Computed values

2H-MoS2, Ir_Mo center, atoms exchanged with reservoirs of the pure elements | r2SCAN+rVV10 with HSE06 band edges (remark: not checked against measurements) | formation energy ΔEf with the Fermi level at the center of the bandgap 4.38 eV | lowest-formation-energy charge state at midgap 0.00 e
non-crystalline SiO2 with 4.1 surface OH groups per square nanometer, HfI4 adsorbed, in-plane cell area 1.45 nm² | rev-vdW-DF2//r2SCAN+rVV10 (remark: not checked against measurements; one patch of a glass that a learned potential made; the reference surface relaxed to a lower form; the slab has a lower form) | molecular adsorption energy (negative if bound) -1.09 eV
reaction Rh(Me-amd)(CO)* → Rh(Me-amd)* + CO* on Si-terminated MnP-type RhSi(011) (axes b < a < c), Me-amd: N,N'-dimethylacetamidinate | r2SCAN+rVV10//rev-vdW-DF2 (remark: the same calculation in rev-vdW-DF2 missed its lab check) | ETS − EIS, with the adsorbed reactant as initial state 1.35 eV
amorphous HfO2 with 6.7 OH per nm², reaction O-H* + Hf(OtBu)4 → O-Hf(OtBu)3* + tBuOH (Hf(OtBu)4 = tetrakis(tert-butoxo)hafnium) at a full inhibitor layer of aniline (bound by aniline + OH* → C6H6N* + H2O; 4.2 per nm²), 1.19 nm² cell, gas at 10 Pa | transition-state theory on rev-vdW-DF2//r2SCAN+rVV10 (remark: not checked against measurements; a surface atom is drawn up, over an unknown barrier; an unconfirmed saddle; crowded by its periodic images; one patch of a glass that a learned potential made; the separated products may be too high; with estimated vibrations) | log10(r_net / s⁻¹) per site at 150 °C, competing reactions neglected -26.8 | log10(r_net / s⁻¹) per site at 250 °C, competing reactions neglected -23.2 | log10(r_net / s⁻¹) per site at 350 °C, competing reactions neglected -20.8
amorphous Al2O3 with 7.2 OH per nm², reaction O-H* + HfI4 → O-HfI3* + HI, 1.11 nm² cell | r2SCAN+rVV10 (remark: not checked against measurements; one patch of a glass that a learned potential made; other bonds change too; the slab has a lower form) | ΔE_rxn (separated reactants → adsorbed products) -1.54 eV | E(separated products) − E(separated reactants) -1.05 eV | by-product desorption energy 0.49 eV
the gas-phase reaction Zr(NMe2)3(NEt2) → Zr(NMe2)2(NEt2) + NMe2 | PBE0-D3(BJ) | Zr-L bond length in the reactant (L = leaving ligand, bound through N) 2.058 Å | total WMBO to the leaving ligand 0.92 | relaxed bond stiffness (inverse compliance) of the bond being cleaved 265 N/m | Q_Bader(L), L = leaving ligand, reactant geometry -0.60 e | De to unrelaxed fragments 385 kJ/mol
Al(C2H5)3Br/Al3Ti(110) (Al-terminated) | rev-vdW-DF2 | shortest Br–Al bond length between adsorbate and surface 2.54 Å | intra-adsorbate Al–Br bond length 2.58 Å | longest Al-C bond length in the adsorbate 2.03 Å | r_max(C–C), adsorbate-internal bonds 1.54 Å
InGaZnO4 (P2/m, monoclinic), Sn_In center, Ga and Zn ordered in rows, charge +1, on the In site with 6 O at 2.17 to 2.23 Å, atom: O with 1 Zn at 2.02 Å, 1 Sn at 2.08 Å and 2 In at 2.20 to 2.21 Å, 2.1 Å from the defect | r2SCAN ΔSCF (remark: such values missed their lab check) | O 1s binding energy shift with respect to the corresponding site in the pristine bulk 0.69 eV | ΔEB(O 1s) relative to the perfect-crystal O site average 0.46 eV | initial-state contribution to the O 1s core-level shift relative to the same site in the perfect crystal 0.69 eV | final-state relaxation contribution to the O 1s BE shift from the perfect-lattice value at the same site 0.00 eV